Computed values

## InSnSb [P3m1], (11-20) surface, 10.7 Å film
GGA-PBEsol results
specific surface energy: 0.48 J/m2

## (010) Rb₃LaCl₆ surface [C2/m], 16.0 Å thick film
r²SCAN+D3(BJ)-ATM+SOC results
remark: doubtful: it includes the strain energy of another functional's geometry
specific surface energy: 0.16 J/m2

## (001) ZnWO₄ surface [P2₁/c], 5.1 Å thick film
vdW-DF3-opt1 results
remark: doubtful: it includes the strain energy of another functional's geometry
specific surface energy: 0.98 J/m2

## (110) TiMo₂Al surface [F4̄3m], 11.0 Å thick film
EAM (force field) results
specific surface energy: 1.53 J/m2

## Co6Al5Ge [Cmmm], (010) surface, 6.0 Å film
GGA-PBEsol results
specific surface energy: 2.21 J/m2

## (110) La₂O surface [P4/mmm], 7.7 Å thick film
BLYP results
remark: doubtful: it includes the strain energy of another functional's geometry
specific surface energy: 0.55 J/m2

## (010) LiSeAsS surface [Cm], 10.6 Å thick film
optB88-vdW results
remark: doubtful: it includes the strain energy of another functional's geometry
specific surface energy: 0.34 J/m2

## (100) Hf₂N₂Se surface [Immm], 12.4 Å thick film
r²SCAN+D3(BJ) results
remark: doubtful: it includes the strain energy of another functional's geometry
specific surface energy: 1.98 J/m2